Calculated properties

a-InGaZnO4 (cooling rate 3 K/ps), Ga atom (bonded to 4 O; 3.41 Å from the defect) at interstitial H (charge -1; as a hydroxyl; nearest metals Ga at 2.4 Å, In at 2.4 Å, Zn at 2.4 Å, In at 2.7 Å and Ga at 3.4 Å) by HSE06 on r2SCAN geometries (remark: such values missed their lab check; a learned potential made the glass; metals trap two of the electrons, and in HSE06 such forms are almost never as stable as charge +1; includes a lasting rearrangement of the glass) => ⁷¹Ga quadrupole coupling constant (C_Q) 13.8 MHz